compound; symmetry; case; method; remark; in-plane normal stress (along [010], at the highest stress, positive in tension) [GPa]; in-plane normal stress (perpendicular to [010] in the plane, at the highest stress, positive in tension) [GPa]; shortest Ru-Ru distance (among the unstrained crystal's neighbours, at the highest stress) [Å]; longest Ru-Ru distance (among the unstrained crystal's neighbours, at the highest stress) [Å]; shortest Si-Si distance (among the unstrained crystal's neighbours, at the highest stress) [Å]; longest Si-Si distance (among the unstrained crystal's neighbours, at the highest stress) [Å]
RuSi; Pm-3m; in biaxial tension in (100), equal strains in the plane, free along its normal; r²SCAN; past the first instability in r2SCAN; 43.1; 43.1; 2.75; 3.32; 2.75; 3.32